DFT results

According to TASK, a V_O centre in the near-interface region of Al2O3 on cation-terminated In0.5Ga0.5As(001) (0.0 Å into the amorphous Al2O3 from interface 2, the lower cation-terminated (001) face of In0.5Ga0.5As against Al2O3, at a site bonded to 1 Al + 1 Ga + 1 In) (remark: one site in one model; one charge is only metastable; not converged with the cell's size; a lower structure may be missing; the same calculation in HSE06 missed its lab check) has a thermodynamic charge transition level ε(+2/0) referenced to the In0.5Ga0.5As valence band maximum of 0.91 eV.